Simulation summary

Ce2CoGe in #11 was studied in PBEsol, where its mean distance d_avg of the 9 nearest atoms from the Co site equals 2.819 angstrom.